DFT results

* tetragonal CaWO4 (space group I4_1/a, no. 88), +3.38% [110]/[001] shear strain: HSE06+BSE binding energy Eb of the lowest-energy direct exciton 1.493 eV, photon energy of the first optically allowed exciton resonance 4.650 eV, refractive index n at 589 nm with electron-hole interaction 2.018 [experiment: unstrained CaWO4 (scheelite, I41/a): refractive index 1.918 (at 589 nm)]
* monoclinic KBi2NbO6 (space group C2/m, no. 12): HSE calculated minimum direct energy gap 4.367 eV
* orthorhombic ordered Sr0.5Ca0.5Ag (space group Amm2, no. 38): PET-OMat-S (machine-learned potential) compression modulus 31 GPa
* orthorhombic Cu2InGaTe2Se2 (space group Fmm2, no. 42): r²SCAN average volume per atom 25.9 Å^3/atom
* trigonal NaMgTeI (space group P3m1, no. 156): GGA-PBEsol compression modulus 23 GPa
* AlB2-type ZrB2 (space group P6/mmm): HSE near-Fermi-level density of states (DOS, window half-width ≈ 0.4 eV) 0.083 states/eV per atom
* rhombohedral Mo3Te5Se (space group R3, no. 146): r2SCAN+rVV10 heat of formation -0.28 eV per atom
* Zr3Si3N8 (space group R-3m): GGA-PBEsol ⟨ε∞⟩ 8.911, zero-frequency electronic refractive index (directional average) 2.985